{"formula": "TiRhCuAl", "sg": "F-43m", "xc": "PBEsol", "lowest zone-center optical phonon frequency (negative if imaginary) [1/cm]": 116.7, "dimensionless electron–phonon coupling λel-ph": 0.598, "300 K electron mean free path [nm]": 2.255}
{"formula": "AgSn2", "sg": "Fm-3m", "case": "-1.6% biaxial strain in the (111) plane", "xc": "PBEsol", "mean density of states in a window of roughly ±0.2 eV centred on EF [states/eV per atom]": 0.476, "half-trace of the in-plane stress tensor (compression negative) [GPa]": 0.312}